Simulation summary

ωB97M-V//ωB97X-D3(BJ) run on vapor-phase conversion of InCl3 and GeH4 into InHCl2 and GeH3Cl by exchange of ligands finished: Eckart κ(T) for the highest transition state at T = 100 °C = 1.1, Eckart κ(T) for the highest transition state at T = 200 °C = 1.1, Eckart κ(T) for the highest transition state at T = 300 °C = 1, Eckart κ(T) for the highest transition state at T = 400 °C = 1
ωB97M-V//ωB97X-D3(BJ) run on gas-phase reaction MoCp2 + Si(OOH)(OSiH3)3 → MoH(OOSi(OSiH3)3)Cp2, second reactant: a molecular model of a hydroperoxide; surface modeled: silica finished: Eckart tunnelling factor κ for the highest singlet-path TS at 100 °C = 2.4, Eckart tunnelling factor κ for the highest singlet-path TS at 200 °C = 1.7, Eckart tunnelling factor κ for the highest singlet-path TS at 300 °C = 1.4, Eckart tunnelling factor κ for the highest singlet-path TS at 400 °C = 1.3
ωB97M-V//ωB97X-D3(BJ) run on gas-phase silylation reaction Co(CH2CHCH2)(CO)3 + SiHCl3 → Co(SiCl3)(CO)3 + CH3CHCH2 finished: Eckart κ(T) for the highest transition state at T = 100 °C = 1.4, Eckart κ(T) for the highest transition state at T = 200 °C = 1.2, Eckart κ(T) for the highest transition state at T = 300 °C = 1.2, Eckart κ(T) for the highest transition state at T = 400 °C = 1.1
ωB97M-V//ωB97X-D3(BJ) run on vapor-phase conversion of WH3F3 and SiH4 into WH4F2 and SiH3F by exchange of ligands finished: Eckart κ(T) for the highest transition state at T = 100 °C = 1.1, Eckart κ(T) for the highest transition state at T = 200 °C = 1, Eckart κ(T) for the highest transition state at T = 300 °C = 1, Eckart κ(T) for the highest transition state at T = 400 °C = 1
ωB97M-V//ωB97X-D3(BJ) run on vapor-phase conversion of Al(CH3)3 and CF3 into Al(CH2)(CH3)2 and CHF3 by an abstraction mechanism finished: Eckart κ(T) for the highest transition state at T = 100 °C = 4.9, Eckart κ(T) for the highest transition state at T = 200 °C = 2.7, Eckart κ(T) for the highest transition state at T = 300 °C = 2, Eckart κ(T) for the highest transition state at T = 400 °C = 1.6
ωB97M-V//ωB97X-D3(BJ) run on homogeneous gas-phase protolytic reaction between PtF6 and HCOOH producing Pt(HCOO)F5 and HF finished: Eckart κ(T) for the highest transition state at T = 100 °C = 1, Eckart κ(T) for the highest transition state at T = 200 °C = 1, Eckart κ(T) for the highest transition state at T = 300 °C = 1, Eckart κ(T) for the highest transition state at T = 400 °C = 1
ωB97M-V//ωB97X-D3(BJ) run on gas-phase abstraction WH2Cp2 + CF3 → WHCp2 + CHF3 finished: Eckart κ(T) for the highest transition state at T = 100 °C = 1, Eckart κ(T) for the highest transition state at T = 200 °C = 1, Eckart κ(T) for the highest transition state at T = 300 °C = 1, Eckart κ(T) for the highest transition state at T = 400 °C = 1
ωB97M-V//ωB97X-D3(BJ) run on gas-phase protolysis Pt(CH3)3Cp + CH3CH2OH → Pt(CH3CH2O)(CH3)2Cp + CH4 finished: Eckart κ(T) for the highest transition state at T = 100 °C = 4, Eckart κ(T) for the highest transition state at T = 200 °C = 2.2, Eckart κ(T) for the highest transition state at T = 300 °C = 1.7, Eckart κ(T) for the highest transition state at T = 400 °C = 1.4
ωB97M-V//ωB97X-D3(BJ) run on vapor-phase conversion of MoOCl3 and SiCl3 into MoOCl2 and SiCl4 by an abstraction mechanism finished: Eckart κ(T) for the highest transition state at T = 100 °C = 1, Eckart κ(T) for the highest transition state at T = 200 °C = 1, Eckart κ(T) for the highest transition state at T = 300 °C = 1, Eckart κ(T) for the highest transition state at T = 400 °C = 1
ωB97M-V//ωB97X-D3(BJ) run on vapor-phase conversion of SiH2I2 and SnCl4 into SiHClI2 and SnHCl3 by exchange of ligands finished: Eckart κ(T) for the highest transition state at T = 100 °C = 1, Eckart κ(T) for the highest transition state at T = 200 °C = 1, Eckart κ(T) for the highest transition state at T = 300 °C = 1, Eckart κ(T) for the highest transition state at T = 400 °C = 1
ωB97M-V//ωB97X-D3(BJ) run on gas-phase oxidative addition Mo(EtCp)2 + HCl → MoH(EtCp)2Cl finished: Eckart tunneling correction factor at 100 °C for the highest transition state on the triplet path = 1.2, Eckart tunneling correction factor at 200 °C for the highest transition state on the triplet path = 1.1, Eckart tunneling correction factor at 300 °C for the highest transition state on the triplet path = 1.1, Eckart tunneling correction factor at 400 °C for the highest transition state on the triplet path = 1.1
ωB97M-V//ωB97X-D3(BJ) run on gas-phase reaction Pt(C5H4CH3)(CH3)3 + PH3 → Pt(CH3)3(PH2) + C5H5CH3, MeCpH: 1-methylcyclopentadiene finished: Eckart κ(T) for the highest transition state at T = 100 °C = 1, Eckart κ(T) for the highest transition state at T = 200 °C = 1, Eckart κ(T) for the highest transition state at T = 300 °C = 1, Eckart κ(T) for the highest transition state at T = 400 °C = 1
ωB97M-V//ωB97X-D3(BJ) run on homogeneous gas-phase protolytic reaction between In(CH3)2Cl and HCl producing In(CH3)Cl2 and CH4 finished: Eckart κ(T) for the highest transition state at T = 100 °C = 2.2, Eckart κ(T) for the highest transition state at T = 200 °C = 1.6, Eckart κ(T) for the highest transition state at T = 300 °C = 1.4, Eckart κ(T) for the highest transition state at T = 400 °C = 1.3
ωB97M-V//ωB97X-D3(BJ) run on vapor-phase conversion of NbF5 and In(CH3)3 into Nb(CH3)F4 and In(CH3)2F by exchange of ligands finished: Eckart κ(T) for the highest transition state at T = 100 °C = 1, Eckart κ(T) for the highest transition state at T = 200 °C = 1, Eckart κ(T) for the highest transition state at T = 300 °C = 1, Eckart κ(T) for the highest transition state at T = 400 °C = 1
ωB97M-V//ωB97X-D3(BJ) run on gas-phase ligand exchange Al(CH3)2Cl + Si(CH3)3(N(CH3)2) → Al(N(CH3)2)(CH3)Cl + Si(CH3)4 finished: Eckart κ(T) for the highest transition state at T = 100 °C = 1, Eckart κ(T) for the highest transition state at T = 200 °C = 1, Eckart κ(T) for the highest transition state at T = 300 °C = 1, Eckart κ(T) for the highest transition state at T = 400 °C = 1
ωB97M-V//ωB97X-D3(BJ) run on the gas-phase protolysis Ti(N(CH3)2)3Cp + HCOOH → Ti(N(CH3)2)3(HCOO) + CpH finished: Eckart κ(T) for the highest transition state at T = 100 °C = 4.9, Eckart κ(T) for the highest transition state at T = 200 °C = 2.5, Eckart κ(T) for the highest transition state at T = 300 °C = 1.8, Eckart κ(T) for the highest transition state at T = 400 °C = 1.5
ωB97M-V//ωB97X-D3(BJ) run on the gas-phase ligand exchange Ru(CH3)Cp(CO)2 + Al(CH3)3 → Ru(CH3)2(CO)2 + Al(CH3)2Cp finished: Eckart κ(T) for the highest transition state at T = 100 °C = 1, Eckart κ(T) for the highest transition state at T = 200 °C = 1, Eckart κ(T) for the highest transition state at T = 300 °C = 1, Eckart κ(T) for the highest transition state at T = 400 °C = 1
ωB97M-V//ωB97X-D3(BJ) run on the gas-phase oxidative addition MoHCp(CO)2 + SiH2Cl2 → MoH(SiH2Cl)CpCl(CO)2 finished: Eckart κ(T) for the highest transition state at T = 100 °C = 1, Eckart κ(T) for the highest transition state at T = 200 °C = 1, Eckart κ(T) for the highest transition state at T = 300 °C = 1, Eckart κ(T) for the highest transition state at T = 400 °C = 1
ωB97M-V//ωB97X-D3(BJ) run on the gas-phase ligand exchange RhCl3 + Si(CH3)3(N(CH3)2) → Rh(N(CH3)2)Cl2 + SiCl(CH3)3 finished: Eckart tunnelling factor κ for the highest singlet-path TS at 100 °C = 1, Eckart tunnelling factor κ for the highest singlet-path TS at 200 °C = 1, Eckart tunnelling factor κ for the highest singlet-path TS at 300 °C = 1, Eckart tunnelling factor κ for the highest singlet-path TS at 400 °C = 1
ωB97M-V//ωB97X-D3(BJ) run on homogeneous gas-phase protolytic reaction between SiF(OCH3)3 and CH3OH producing Si(OCH3)4 and HF finished: Eckart κ(T) for the highest transition state at T = 100 °C = 1.2, Eckart κ(T) for the highest transition state at T = 200 °C = 1.1, Eckart κ(T) for the highest transition state at T = 300 °C = 1.1, Eckart κ(T) for the highest transition state at T = 400 °C = 1
ωB97M-V//ωB97X-D3(BJ) run on vapor-phase conversion of Ga(C2H5)3 and SiCl(CH3)3 into Ga(C2H5)2Cl and Si(CH2CH3)(CH3)3 by exchange of ligands finished: Eckart κ(T) for the highest transition state at T = 100 °C = 1, Eckart κ(T) for the highest transition state at T = 200 °C = 1, Eckart κ(T) for the highest transition state at T = 300 °C = 1, Eckart κ(T) for the highest transition state at T = 400 °C = 1
ωB97M-V//ωB97X-D3(BJ) run on the gas-phase protolysis GeH(OH)3 + H2O → Ge(OH)4 + H2 finished: Eckart κ(T) for the highest transition state at T = 100 °C = 4.6, Eckart κ(T) for the highest transition state at T = 200 °C = 2.3, Eckart κ(T) for the highest transition state at T = 300 °C = 1.7, Eckart κ(T) for the highest transition state at T = 400 °C = 1.5
ωB97M-V//ωB97X-D3(BJ) run on the gas-phase protolysis Ru(CH3)Cp(CO)2 + HBr → RuCpBr(CO)2 + CH4 finished: Eckart κ(T) for the highest transition state at T = 100 °C = 2.9, Eckart κ(T) for the highest transition state at T = 200 °C = 1.9, Eckart κ(T) for the highest transition state at T = 300 °C = 1.5, Eckart κ(T) for the highest transition state at T = 400 °C = 1.3
ωB97M-V//ωB97X-D3(BJ) run on the gas-phase protolysis SiH2I2 + (CH3)2NNH2 → SiH2INHN(CH3)2 + HI finished: Eckart κ(T) for the highest transition state at T = 100 °C = 1.4, Eckart κ(T) for the highest transition state at T = 200 °C = 1.3, Eckart κ(T) for the highest transition state at T = 300 °C = 1.2, Eckart κ(T) for the highest transition state at T = 400 °C = 1.1